Computed values

Ac₄O₄Br₃Cl [I4mm, No. 107] / DFT (LDA) (remark: doubtful: it includes the strain energy of another functional's geometry) / energy of mixing ΔE_mix (reference states: AcOBr and AcOCl, both in space group P4/nmm): 4.664 meV atom⁻¹